First-principles data

1. ZrSiO4 [Fmmm]: PBE density ρ 2.094 g cm⁻³, average nearest-neighbor distance 1.736 angstrom, unit-cell parameter a 5.588 angstrom, b-axis length 13.64 angstrom, unit cell dimension c 15.26 angstrom, mean distance between the zirconium site and the 4 closest atoms 1.953 angstrom [experiment: ZrSiO4 (α, I41/amd): density = 4.7 g/cm³]
2. NbWO4 [P21/c]: MACE-MPA-0 (machine-learned potential) V/N 11.4 Å3/atom
3. tetragonal cobalt nickel tin silicide (CoNiSnSi) [No. 99], (001) in-plane biaxial strain of -0.5%: r2SCAN (remark: doubtful) mean density of states in a window of roughly ±0.2 eV centred on E_F 0.519 states/eV per atom
4. trigonal copper indium oxide (CuInO2) [No. 156], (0001) in-plane biaxial strain of -2.25%: PBEsol+U calculated VBM–CBM gap 0.00 eV
5. berthierite (FeSb2S4), (001) biaxial strain, ε_∥ = +2.4%, ε_⊥ = 0: r2SCAN average nearest-neighbor distance 2.379 angstrom, shortest Fe nearest-neighbour distance 2.266 angstrom, maximum first-shell bond length around iron 2.424 angstrom
6. rhombohedral Ge9Si [No. 160]: revTPSS calculated VBM–CBM gap 0.39 eV
7. ScTeCl, nanosheet, in the unit cell of GaTeCl: LDA electron affinity 5.46 eV
8. monoclinic Mn2OS [No. 11], (100) in-plane biaxial strain of -1.6%: PBE (remark: doubtful: the gap is so narrow that the bands may be crossed or inverted) calculated VBM–CBM gap 0.10 eV
9. cubic intermetallic MgAgZn2 [No. 225]: PBEsol unit-cell parameter a 6.318 angstrom, density ρ 6.924 g cm⁻³, average nearest-neighbor distance 2.736 angstrom, shortest Zn nearest-neighbour distance 2.736 angstrom, maximum first-shell bond length around zinc 2.736 angstrom
10. tetragonal intermetallic Fe6PtAu [No. 123]: EAM (force field) Voigt–Reuss–Hill shear modulus 40.86 GPa, Young's modulus (Voigt–Reuss–Hill average) 112.1 GPa, single-crystal elastic constant C11 165.7 GPa, single-crystal elastic constant C12 133.6 GPa, single-crystal elastic constant C13 135.6 GPa, single-crystal elastic constant C33 164.9 GPa
11. B1 FeO, shear strain of +3.38% between the [110] and [001] directions: PBE average nearest-neighbor distance 2.156 angstrom, shortest Fe nearest-neighbour distance 2.156 angstrom, maximum first-shell bond length around iron 2.156 angstrom
12. tetragonal cadmium mercury iodide (CdHgI4) [No. 115]: PET-OMat-S+D3(BJ) (machine-learned potential) compression modulus 14 GPa